| Crystal | Case | Theory | Remark | Bader charge of the reacting O atom at the transition state [e] | Bader charge of the reacting Ge atom at the transition state [e] | Bader charge of the reacting Cl atom at the transition state [e] | Bader charge of the reacting N atom at the transition state [e] |
|---|---|---|---|---|---|---|---|
| α-cristobalite SiO2(101) surface with 4.9 single silanol groups/nm² | reaction O-GeCl3* + NH3 → O-GeCl2(NH2)* + HCl (co-reactant's ligand exchange; following O-H* + GeCl4 → O-GeCl3* + HCl; the grafted Ge is bonded to one O of the surface), in-plane supercell area of 1.63 nm² | r2SCAN+rVV10 | charges from the smooth valence density | -1.44 | 2.15 | -0.67 | -1.38 |